* gaseous Rh(thd)(CO)2, name: dicarbonyl(2,2,6,6-tetramethyl-3,5-heptanedionato)rhodium: ωB97M-V//ωB97X-D3(BJ) proportion of Rh 4d character in the vertically ionised molecular orbital 79 %, proportion of Rh 5s character in the vertically ionised molecular orbital 12 %, proportion of O 2p character in the vertically ionised molecular orbital 5 %, rms radius of the hole orbital for vertical ionization 1.2 Å
* zinc-blende AlAs (F-43m), H_i-V_As pair, minimum-energy configuration at every charge state: DD-r2SCAN (remark: not checked against measurements) acceptor ionization energy (0/-) 1.91 eV, ∂(ε(0/-1) − E_VBM)/∂P -4 meV/GPa, shift per unit pressure of the (0/-1) trap depth measured from the conduction band edge, EC − ET -15 meV/GPa
* reaction TaBr5(g) + 9 SiH2I2(g) → TaSi2(s) + 9/2 SiI4(g) + 5/2 SiBr2(g) + 9 H2(g): CCSD(T) with measured sublimation enthalpies and rev-vdW-DF2's formation energy of the solid heat of reaction at 298 K (ΔH) 1.62 eV
* fluorinated α-Al2O3(0001), with 10.2 F per nm², top Al atom (originally bonded to 3 F and 3 O) carrying 1 OCH3 (the surface has 1 F fewer), in a rebuilt form of the surface, 1.37 nm² cell: r2SCAN+rVV10 (remark: the starting site has a lower form; the surface has many rebuilt forms, and lower ones may exist) Bader partial charge on the aluminum atom 2.61 e, summed ligand Bader charge -0.83 e, displacement of the Al atom toward the vacuum -0.08 Å, shortest Al–surface bond length 1.74 Å, CN of Al to the surface (remaining bonds, excluding ligands) 5
* zinc-blende Ge0.5Si0.5, point defect Sr_Ge: r2SCAN unpaired-spin count for q = 0 0.0, unpaired-spin count for q = -1 1, unpaired-spin count for q = -2 0.0, on-site magnetic moment of Sr in the -1 charge state, integrated over the PAW sphere 0.06 Bohr magnetons
* the reaction CH3CHCH* + O* → CH3CHC* + OH* on Co(0001): rev-vdW-DF2 (remark: this method missed its lab check) ETS − EIS, with the reactants adsorbed separately as the initial state 0.99 eV
* amorphous Ga-Zn oxide (Ga:Zn = 2:1), Ga atom (bonded to 4 O; to 5 O without the defect; 3.13 Å from the defect) at an O vacancy (charge +2; the missing O was bonded to 2 Ga and 1 Zn; nearest metals Zn at 2.6 Å, Ga at 2.9 Å, Ga at 3.0 Å, Ga at 3.1 Å and Ga at 3.2 Å): LAK on r2SCAN geometries (remark: such values missed their lab check; a learned potential made the glass) ⁷¹Ga quadrupole coupling C_Q (eQV_zz/h) -21.5 MHz
* amorphous SiO2 with 4.1 OH/nm², band of the O-H stretch of OH bonded to Si (2 modes per cell) at the reacting site before the step O-H* + SiMe3(NMe2) → O-SiMe2(NMe2)* + CH4, A_cell = 1.5 nm²: PBEsol (remark: not checked against measurements; one small patch, and a learned potential made the glass; rough, from few k-points) infrared band strength per cell, summed over the two in-plane axes 160 km/mol